First-principles data

DFT-HSE06 gives tetragonal PtCu₅ (P4/mmm) a computed E_gap of 0.00 eV. B3LYP predicts that tetragonal CdHg₃Te₄ (I4̄2m) has a computed E_gap of 0.33 eV. DFT-HSE06 gives tetragonal Sr₂Ag₂In (P4/mbm) a computed E_gap of 0.00 eV. HSE12 gives orthorhombic ScZrGa₄ (Imm2) a computed E_gap of 0.00 eV. r2SCAN+SOC predicts that orthorhombic CaPtAl (Pbcm) has a computed E_gap of 0.00 eV. DFT-HSE06 predicts that the (001) surface plane of monoclinic Zr₂Ti₂C₃ (C2/m) (10.5 Å thick) has a computed E_gap of 0.00 eV. DFT-HSE06 gives the (0001) surface plane of rhombohedral Pt₃AuSb₈ (R3̄) (7.5 Å thick) a computed E_gap of 0.00 eV. DFT-HSE06 predicts that the (10-10) surface of Ba2Mg6Sn3 (P-62m) (22.7 Å film) has a computed E_gap of 0.00 eV. HISS+SOC predicts that rhombohedral CdGaSbSe (R3m) has a computed E_gap of 0.98 eV. DFT-r2SCAN predicts that tetragonal Fe₂Co₃Pt₅ (P4/mmm) has a computed E_gap of 0.00 eV. DFT-PBEsol predicts that the (101̄0) surface plane of hexagonal Mg₂Ni₃As (P6₃/mmc) (4.3 Å thick) has a computed E_gap of 0.00 eV. HSEsol+SOC gives monoclinic LaBrI₂ (P2₁/m) a computed E_gap of 3.10 eV. DFT-PBEsol predicts that hexagonal Y₆Ni₂Li₃CuAl₆ (P6̄) has a computed E_gap of 0.00 eV. DFT-HSE06 predicts that tetragonal CaRh₂GaSi (P4/nmm) has a computed E_gap of 0.00 eV. DFT-HSE06 gives Ta3W3Mo (R3m) a computed E_gap of 0.00 eV. DFT-HSE06 predicts that BaZrAs2O8 (C2/m) has a computed E_gap of 5.75 eV.